| formula | symmetry | functional | result |
|---|---|---|---|
| tetragonal Sr5Ga2Bi | No. 140 | r2SCAN+rVV10 | bulk modulus 29 GPa |
| Nb3Ga2 | P4/mbm | r2SCAN+rVV10 | energy of formation -0.5 eV per atom |